Calculated properties

NH₂NH(a) → NHNH(a) + H(a) on the Ru(0001) surface with a preadsorbed oxygen density of 11.8 atoms/nm² (lateral cell area: 1.02 nm²) was studied in optB88-vdW//rev-vdW-DF2 (remark: not checked against measurements), where its reaction energy (each species adsorbed separately) equals 1.05 eV.
Within rev-vdW-DF2//r2SCAN+rVV10, the reaction O-H* + HfCp(NMe2)3 → O-Hf(C5H5)(NMe2)2* + HNMe2 (HfCp(NMe2)3 = (cyclopentadienyl)tris(dimethylamido)hafnium) at a full inhibitor layer of HCOOH (bound by HCOOH + OH* → CHO2* + H2O; 6.7 per nm²), less one molecule per cell, on a-HfO₂ with an OH site density of 6.7 sites/nm² (slab cell with a surface area of 1.19 nm²) (remark: not checked against measurements; a surface atom is drawn up, over an unknown barrier; one patch of a glass that a learned potential made; other bonds change too) is found to have a reaction energy (from the separated reactants to the adsorbed products) of -0.70 eV and a reaction energy (from the separated reactants to the separated products) of -0.41 eV.
the reaction Mo(CH3)Cl3* + H* → MoCl3* + CH4* on Mo(110) was studied in RPBE//rev-vdW-DF2 (remark: this method puts whole depositions too far uphill; a bond is so stretched that an adsorbate may be little more than its pieces), where its reaction energy (each species adsorbed separately) equals 0.45 eV.
the reaction CHCHCHCHCH* → CHCHCHCCH* + H* on Si-terminated hexagonal MoSi2(10-11) was studied in optB88-vdW//rev-vdW-DF2 (remark: not checked against measurements), where its reaction energy (each species adsorbed separately) equals -0.10 eV.
Within optB88-vdW//rev-vdW-DF2, *HCO → *CO + *H over Ir(211) (remark: not checked against measurements) is found to have a reaction energy (each species adsorbed separately) of -1.09 eV.
Within rev-vdW-DF2, the elementary step Ta(CH₃)₃Cl* + Al(CH₃)₂Cl₂* → Ta(CH₃)₄Cl* + Al(CH₃)Cl₂* on Al-terminated Al₃Ta(110) (remark: this method puts whole depositions too far uphill) is found to have a reaction energy (each species adsorbed separately) of 0.39 eV.
Within optB88-vdW//rev-vdW-DF2, *CH₂CH → *CH₂C + *H over Pt(111) (remark: not checked against measurements) is found to have a reaction energy (each species adsorbed separately) of -0.13 eV.
Within optB88-vdW//r2SCAN+rVV10, the reaction O-H* + MoCl5 → O-MoCl4* + HCl at a full inhibitor layer of butylphosphonic acid (bound by BuPO3H2 + OH* → PC4H10O3* + H2O; 4.5 per nm²), less one molecule per cell, on hydroxylated monoclinic ZrO₂ (1̄11) surface with a bridging OH density of 4.5 nm⁻² (slab cell with a surface area of 1.33 nm²) (remark: not checked against measurements; a surface atom is drawn up, over an unknown barrier; other bonds change too; the reference layer relaxed to a lower form; the separated products may be too high) is found to have a reaction energy (from the separated reactants to the separated products) of -1.10 eV.
Within rev-vdW-DF2//r2SCAN+rVV10, the reaction [C2F3O2]* + Hf(NMe2)4 → NMe2* + [C2F3O2]Hf(NMe2)3 (Hf(NMe2)4 = tetrakis(dimethylamido)hafnium) at a full inhibitor layer of CF3COOH (bound by CF3COOH + OH* → C2O2F3* + H2O; 3.4 per nm²) on a-SiO₂ with an OH site density of 4.1 sites/nm² (slab cell with a surface area of 1.45 nm²) (remark: not checked against measurements; one patch of a glass that a learned potential made; the separated products may be too high; the slab has a lower form) is found to have a reaction energy (from the separated reactants to the separated products) of -1.14 eV.
Within optB88-vdW//r2SCAN+rVV10, the reaction H2 → H* + H* (with one H going to the surface's N) on bare tetragonal W2N(001), of the β-Mo2N type (slab cell with a surface area of 1.46 nm²) (remark: not checked against measurements; its electronic state is in doubt; the slab has a lower form) is found to have a reaction energy (from the separated reactants to the adsorbed products, with the surface annealed) of -0.29 eV.
Al(N(CH₃)₂)(C₂H₅)₂* → Al(C₂H₅)₂* + N(CH₃)₂* on the Al-terminated Al₃Ti(110) surface was studied in r2SCAN+rVV10//rev-vdW-DF2 (remark: this method puts whole depositions too far uphill), where its reaction energy (each species adsorbed separately) equals 0.03 eV.
the reaction iPr-amd* → CH3CH(CH2)NC(CH3)NCH(CH3)CH3* + H* on Al-terminated θ-CuAl2(001) (iPr-amd: N,N'-diisopropylacetamidinate) was studied in rev-vdW-DF2 (remark: not checked against measurements), where its reaction energy (each species adsorbed separately) equals 0.22 eV.
The reaction [C3H4F3S]* + MoO2Cl2 → Cl* + [C3H4F3S]MoO2Cl at a full inhibitor layer of CF3C2H4SH (bound by CF3C2H4SH + NH2* → C3H4SF3* + NH3; 3.4 per nm²), less one molecule per cell, on a-Si₃N₄ with 4.3 NH₂/nm² and 4.3 NH/nm² (slab cell with a surface area of 1.16 nm²) was studied in r2SCAN+rVV10 (remark: not checked against measurements; its edge-sharing tetrahedra may be unusually reactive; one patch of a glass that a learned potential made; the reference layer relaxed to a lower form; the slab has a lower form), where its reaction energy (from the separated reactants to the separated products) equals 0.39 eV.
Within r2SCAN+rVV10//rev-vdW-DF2, Mo(OH)N(ad) → MoON(ad) + H(ad) on β-Mo₂N(001) (Mo/N-terminated) (remark: this method puts whole depositions too far uphill) is found to have a reaction energy (each species adsorbed separately) of -0.18 eV.
The reaction O-H* + SiMe2(tBu)(NMe2) → O-SiMe2(tBu)* + HNMe2 (SiMe2(tBu)(NMe2) = (tert-butyl)(dimethylamino)dimethylsilane) on amorphous Al2O3 with 7.2 OH per nm² (1.11 nm² cell) was studied in optB88-vdW//r2SCAN+rVV10 (remark: not checked against measurements; one patch of a glass that a learned potential made; the slab has a lower form), where its reaction energy (from the separated reactants to the adsorbed products) equals -1.61 eV, its reaction energy (from the separated reactants to the separated products) equals -1.12 eV and its desorption energy of the gaseous product equals 0.49 eV.
Within RPBE//rev-vdW-DF2, the dissociation of adsorbed Nb(CH₂) into adsorbed Nb and adsorbed CH₂ on the Si-terminated NbSi₂(101̄2) surface (remark: this method puts whole depositions too far uphill; the surface itself rearranges) is found to have a reaction energy (each species adsorbed separately) of 0.08 eV.